{"compound": "EuPdPb2", "space_group": "Cmcm, no. 63", "method": "DFT (r2SCAN)", "states at the Fermi level per eV per atom of its element (Eu 5d)": 0.38, "states at the Fermi level per eV per atom of its element (Eu 4f)": 0.43, "states at the Fermi level per eV per atom of its element (Pd 4d)": 0.17, "states at the Fermi level per eV per atom of its element (Pb 6s)": 0.050, "states at the Fermi level per eV per atom of its element (Pb 6p)": 0.32}
{"compound": "KNa3WO5", "space_group": "C2/m, no. 12", "method": "r2SCAN + SOC", "r2SCAN gap with the coupling [eV]": 4.19}